Computed values

ScTaRu2 in Fm-3m, gap: HSE06, wavelength: 365, period: 100, width: 30, height: 150
functional: PBEsol, with independent particles
film refractive index at 365 nm: 3.71
365 nm k value of the film: 3.33

CrNb4Si3 in I4/mcm, gap: HSE06, wavelength: 365, period: 100, width: 30, height: 150
functional: PBEsol, with independent particles
film refractive index at 365 nm: 2.93
365 nm k value of the film: 2.88

perovskite NiLuO3 in Pnma, gap: own, wavelength: 365, period: 100, width: 30, height: 150
functional: r2SCAN, with independent particles
film refractive index at 365 nm: 1.80
365 nm k value of the film: 0.90

HgNiTm4 in F-43m, gap: HSE06, wavelength: 365, period: 40, width: 12, height: 150
functional: r2SCAN, with independent particles
film refractive index at 365 nm: 1.60
365 nm k value of the film: 2.60

rock-salt NiO, gap: G0W0, wavelength: 365, period: 100, width: 30, height: 150
functional: r2SCAN with the gap of VASP's G0W0 from r2SCAN, with independent particles
film refractive index at 365 nm: 2.87
365 nm k value of the film: 0.00

Bi14Mg8Ba11 in C2/m, gap: HSE06, wavelength: 365, period: 100, width: 30, height: 150
functional: r2SCAN, with independent particles
film refractive index at 365 nm: 2.81
365 nm k value of the film: 2.58

Zr2CS MAX phase in P63/mmc, gap: HSE06, wavelength: 365, period: 100, width: 30, height: 150
functional: PBEsol, with independent particles
film refractive index at 365 nm: 2.50
365 nm k value of the film: 1.84

LaNiTeO6 in C2, gap: own, wavelength: 365, period: 100, width: 30, height: 150
functional: r2SCAN, with independent particles
film refractive index at 365 nm: 2.29
365 nm k value of the film: 0.38

Zn11Mn3 in Cmmm, gap: HSE06, wavelength: 365, period: 100, width: 30, height: 150
functional: r2SCAN, with independent particles
film refractive index at 365 nm: 2.06
365 nm k value of the film: 3.63

Fe2YGe2 in I4/mmm, gap: HSE06, wavelength: 365, period: 100, width: 30, height: 150
functional: r2SCAN, with independent particles
film refractive index at 365 nm: 2.59
365 nm k value of the film: 2.07

V3Mn2Ru in P4/mmm, gap: HSE06, wavelength: 365, period: 100, width: 30, height: 150
functional: r2SCAN, with independent particles
film refractive index at 365 nm: 3.63
365 nm k value of the film: 4.68

Fe4Sr4O11 in Cmmm, gap: own, wavelength: 365, period: 100, width: 30, height: 150
functional: r2SCAN, with independent particles
film refractive index at 365 nm: 2.30
365 nm k value of the film: 1.83

NbMoTe4 in P-6m2, gap: HSE06, wavelength: 365, period: 100, width: 30, height: 250
functional: r2SCAN, with independent particles
film refractive index at 365 nm: 3.76
365 nm k value of the film: 2.01

PdCuO2 in Pmna, gap: own, wavelength: 365, period: 100, width: 30, height: 150
functional: r2SCAN, with independent particles
film refractive index at 365 nm: 2.45
365 nm k value of the film: 1.46

ZrGe2 in Cmcm, gap: HSE06, wavelength: 365, period: 100, width: 30, height: 150
functional: PBEsol, with independent particles
film refractive index at 365 nm: 3.01
365 nm k value of the film: 3.32

AuHf in P4/nmm, gap: HSE06, wavelength: 365, period: 100, width: 30, height: 150
functional: PBEsol, with independent particles
film refractive index at 365 nm: 2.33
365 nm k value of the film: 2.95

Sn2Zn2Sb3As in C2, gap: HSE06, wavelength: 365, period: 100, width: 30, height: 250
functional: r2SCAN with the gap of HSE06, with independent particles
film refractive index at 365 nm: 3.78
365 nm k value of the film: 2.07

Au3Pd4 in Immm, gap: HSE06, wavelength: 365, period: 100, width: 30, height: 150
functional: PBEsol, with independent particles
film refractive index at 365 nm: 1.69
365 nm k value of the film: 2.61

Y2CH in R-3m, gap: HSE06, wavelength: 365, period: 100, width: 30, height: 150
functional: PBEsol, with independent particles
film refractive index at 365 nm: 2.46
365 nm k value of the film: 1.88

Mg2Ag6In in P42/mnm, gap: HSE06, wavelength: 365, period: 100, width: 30, height: 150
functional: PBEsol, with independent particles
film refractive index at 365 nm: 0.92
365 nm k value of the film: 2.65

wolframite-type MoMnO4 in P2/c, gap: HSE06, wavelength: 365, period: 100, width: 30, height: 150
functional: r2SCAN+U with the gap of HSE06, with independent particles
film refractive index at 365 nm: 2.81
365 nm k value of the film: 0.92

Cu2LiO2 in Pnma, gap: own, wavelength: 365, period: 100, width: 30, height: 150
functional: r2SCAN with the gap of VASP's r2SCAN+rVV10, with independent particles
film refractive index at 365 nm: 2.50
365 nm k value of the film: 1.17

BiPdGd in F-43m, gap: own, wavelength: 365, period: 100, width: 30, height: 150
functional: r2SCAN, with independent particles
film refractive index at 365 nm: 3.03
365 nm k value of the film: 2.02

Bi2CoLu6 in P-62m, gap: HSE06, wavelength: 365, period: 100, width: 30, height: 150
functional: PBEsol, with independent particles
film refractive index at 365 nm: 2.68
365 nm k value of the film: 2.52

Ti4HfN4 in I4/m, gap: HSE06, wavelength: 365, period: 40, width: 12, height: 150
functional: r2SCAN, with independent particles
film refractive index at 365 nm: 1.49
365 nm k value of the film: 2.02

vysotskite (PdS), gap: G0W0, wavelength: 365, period: 100, width: 30, height: 150
functional: r2SCAN with the gap of G0W0 from r2SCAN, with independent particles
film refractive index at 365 nm: 3.06
365 nm k value of the film: 2.44

Tl4AuDy5 in P4/mmm, gap: HSE06, wavelength: 365, period: 100, width: 30, height: 150
functional: PBEsol, with independent particles
film refractive index at 365 nm: 1.70
365 nm k value of the film: 2.66

HfTa2N in P4/nmm, gap: HSE06, wavelength: 365, period: 100, width: 30, height: 150
functional: PBEsol, with independent particles
film refractive index at 365 nm: 2.35
365 nm k value of the film: 2.04

RuTaSb in F-43m, gap: HSE06, wavelength: 365, period: 100, width: 30, height: 50
functional: r2SCAN with the gap of HSE06, with independent particles
film refractive index at 365 nm: 4.31
365 nm k value of the film: 2.78